Calculated properties

orthorhombic Zr3RuO in Cmcm, #63 by r²SCAN → energy of formation -1.43 eV/atom
monoclinic Er2Te4O11 in C2/c, #15 by r²SCAN → hole mass (at 4° from c) 1.1 m_e, hole mass (along b) 6.0 m_e, hole mass (at 4° from the normal to the bc plane) 6.6 m_e
trigonal KMgNiAtO6 in P312, #149 by r2SCAN+U shifted to the HSE06 gap → computed onset above band gap 0.39 eV, onset of direct absorption at 10 per μm 2.97 eV, direct absorption at 589 nm 0.00 per μm, efficiency of an ideal solar cell 0.5 μm thick by direct absorption 6.1 %
Cu6Zn3As4S12 in P1 by r²SCAN → mean Bader basin volume (Cu) 13.7 Å³, mean Bader basin volume (Zn) 13.0 Å³, mean Bader basin volume (As) 19.7 Å³, mean Bader basin volume (S) 23.2 Å³
tetragonal ScTi2PtN in I4/mcm, #140 by r²SCAN → computed band gap with spin-orbit coupling 0.00 eV
orthorhombic Nb2As in Pmma, #51 by r²SCAN → energy of formation -0.64 eV/atom
HfTiCSe in R3m by r²SCAN → field gradient Vzz (Hf) 10.1 ×10²¹ V/m², field gradient's asymmetry (Hf) 0.00, quadrupole coupling size (Hf) 821 MHz, highest NQR line (Hf) 176 MHz, field gradient Vzz (Ti) 0.96 ×10²¹ V/m², field gradient's asymmetry (Ti) 0.00
FrMoCl6 in C2/c by HSE06 → computed least direct gap 1.28 eV